Simulation summary

ZrAs (space group Fm-3m), r2SCAN structure | r2SCAN + spin-orbit coupling + Boltzmann transport with a constant relaxation time (remark: the same calculation in r2SCAN missed its lab check on Hall coefficients for a constant mean free path; the lattice has imaginary phonons at 295 K in one or more functionals) | ordinary Hall effect (OHE) coefficient at 295 K (weak field, negative for electrons): -2.19 ×10⁻¹⁰ m³/C
bare W(110), O atom (bonded to C, and to W of the surface) of intact adsorbed tricarbonyl(2,3-dimethylbutadiene)ruthenium, coverage 0.88 per nm² | PBEsol ΔSCF on r2SCAN+rVV10 geometries (remark: its lab check passed, but had no case like this; at best metastable, as a reacted form is lower) | Fermi-referenced O 1s XPS binding energy calibrated to a single measured peak: 530.93 eV
hydroxylated monoclinic ZrO2(-111), with 4.5 bridging OH per nm², ethanol adsorbed, 1.33 nm² cell | r2SCAN+rVV10 (remark: includes a rearrangement of the surface) | closest approach of the molecule's O to any surface Zr atom: 2.24 angstrom | closest approach of the molecule's H to any surface O atom: 1.48 angstrom | largest relative O–H bond length change (elongation) in the adsorbed molecule: 9 % | net Bader charge on the adsorbed molecule: 0.00 e
AlMe3 adsorbed on fluorinated monoclinic HfO2(001), with 7.6 bridging F per nm², coverage 0.95 per nm², intact | HSE06-D3//r2SCAN+rVV10 (remark: not checked against measurements; one of several forms of this termination; the surface is metastable, as it has a lower form) | adsorption energy relative to ½ Al2Me6: -1.32 eV
magnesium–silicon neutral-atom pair in isolation, lowest electronic state found, positive if the Si end is positive | scalar-relativistic r2SCAN | electric dipole moment μ(r = 0.1 Å): 1.62 D | electric dipole moment μ(r = 0.125 Å): 1.36 D | electric dipole moment μ(r = 0.15 Å): 1.15 D | electric dipole moment μ(r = 0.2 Å): 1.64 D | electric dipole moment μ(r = 0.25 Å): 1.68 D | electric dipole moment μ(r = 0.3 Å): 1.58 D
Ce-alloyed polar Pca2₁ Hf<sub>0.25</sub>Zr<sub>0.75</sub>O<sub>2</sub> with Ce on 3.12% of cation sites, stress-free, one quasi-random Zr24Hf7CeO64 cell, single domain, axis 1 the long one and 3 along the polarization as counted from fluorite | HSE06 (remark: not checked against measurements) | elastic tensor component C<sub>44</sub>: 90 GPa | elastic tensor component C<sub>55</sub>: 82 GPa | elastic tensor component C<sub>66</sub>: 122 GPa
interstitial O<sub>2</sub> molecule in InGaZnO<sub>4</sub> (amorphous, low density, 5.24 g/cm³), at a site beside a void where it rests at charge 0 as a triplet O2 molecule, with O bonded to no metal, and O bonded to no metal, Fermi level at the conduction band minimum, against O2 gas | r²SCAN (remark: a learned potential made the glass; not checked against measurements, and a related check on crystals missed; without dispersion; one site in one model) | energy of formation for charge state 0: 0.00 eV | energy of formation for charge state -1: 0.09 eV | energy of formation for charge state -2: 0.05 eV
boron replacing one aluminum atom in the outermost layer of the (110) surface of RuAl terminated by aluminum and ruthenium | rev-vdW-DF2 | signed vertical distance of B above the clean slab's top atoms: -0.56 angstrom | off-centre displacement of the boron atom: 0.73 angstrom | nearest B–Ru separation: 2.14 angstrom | nearest B–Al separation: 2.36 angstrom | B Bader charge: -0.17 e | maximum host-atom displacement: 0.22 angstrom
aqueous-phase hydrolysis of the Si-N linkage by H<sub>3</sub>O⁺ in the Si(CH<sub>2</sub>SiH<sub>3</sub>)(OH)<sub>2</sub>-NHSiH<sub>3</sub> cluster representing SiCN, 3 further explicit waters, etchant at 1 mol/L, an alternative to the lowest path found, associative path | LC-ωPBE-D3(BJ)/SMD//B3LYP-D4 (remark: this method missed its lab check; ωB97M-V's Si-N barriers are far below those from measured etch rates) | ΔG‡ at 25 °C (maximum rise in G from the reactants or any prior minimum): 49.4 kJ/mol
silanol-terminated SiO<sub>2</sub> (α-cristobalite, (101) face) with 4.9 single ≡Si–OH sites per nm², surface O atom (bonded to Si, and to Hf of the adsorbate; 0.4 Å below the adsorbate-free surface's top heavy atom) beside the adsorbed product of the step O-Hf(NEt2)3* → O-Hf(NEt2)(NEtCHMe)* + HNEt2 (earlier: Hf(NEt2)4 binds at O-H and loses NEt2 as HNEt2), coverage 0.61 per nm² | r2SCAN ΔSCF on r2SCAN+rVV10 geometries (remark: its lab check passed, but had no case like this; the product may have lower forms) | O 1s BE (vs. E<sub>vac</sub> of the adsorbate-free surface, one-point calibration to experiment): 536.22 eV | O 1s binding energy shift relative to the substrate peak: -1.75 eV | initial-state contribution to the O 1s core-level shift relative to the substrate peak: -1.09 eV | O 1s core-level shift from the substrate line (final-state part only): -0.66 eV
HCl adsorbed on the hydrogen-terminated Si<sub>0.5</sub>Ge<sub>0.5</sub>(100) surface with a (2×1) dimer reconstruction and a single H on each dimer atom, coverage 0.82 per nm², intact | r2SCAN+rVV10 (remark: one random arrangement of the alloy) | deformation energy of the surface: 0.01 eV | deformation energy of the adsorbate: 0.00 eV | interaction energy of the deformed adsorbate and surface: -0.21 eV | E<sub>c</sub>^nl contribution to E<sub>ads</sub>: -0.12 eV | change in zero-point energy upon adsorption: 0.03 eV | highest harmonic vibrational frequency of the adsorbate: 2778 cm^-1
CH<sub>3</sub>C(C)CH<sub>3</sub> + O → CH<sub>3</sub>C(C)CH<sub>2</sub> + OH reaction with all species adsorbed on Mo(110) | harmonic transition-state theory on r2SCAN+rVV10//rev-vdW-DF2 (remark: the same calculation in rev-vdW-DF2 missed its lab check on barriers) | 200 °C forward rate constant per site at unit coverages, log10(k/s⁻¹): 0.5 | 300 °C forward rate constant per site at unit coverages, log10(k/s⁻¹): 2.7 | 400 °C forward rate constant per site at unit coverages, log10(k/s⁻¹): 4.2 | lg(k<sub>rev</sub>/s⁻¹) at 300 °C, site-normalised, unit coverages: 6.7